1. rhombohedral La3YS6 [#148]: r2SCAN+rVV10 per-atom electron population of the occupied La(5d) states 1.7, per-atom electron population of the occupied La(4f) states 0.2, lanthanum 4f band centre (filled states only, valence band top at zero) -0.92 eV, per-atom electron population of the occupied Y(4d) states 1.8, per-atom electron population of the occupied S(3p) states 4.8, sulfur 3p band centre (filled states only, valence band top at zero) -1.34 eV
2. orthorhombic Ce2Np2S7 [#44]: DFT (r2SCAN) per-atom electron population of the occupied S(3p) states 4.5, DOS-weighted average of E − EF over occupied S 3p states -2.82 eV
3. ZrTiBi [Cmcm]: DFT (r2SCAN) per-atom electron population of the occupied Bi(6p) states 3.6, DOS-weighted average of E − EF over occupied Bi 6p states -3.67 eV
4. orthorhombic LaIr2B2 [#70]: DFT (r2SCAN) per-atom electron population of the occupied La(5d) states 2.0, DOS-weighted average of E − EF over occupied La 5d states -3.39 eV, per-atom electron population of the occupied La(4f) states 0.2, DOS-weighted average of E − EF over occupied La 4f states -2.62 eV, per-atom electron population of the occupied Ir(5d) states 7.8, DOS-weighted average of E − EF over occupied Ir 5d states -4.08 eV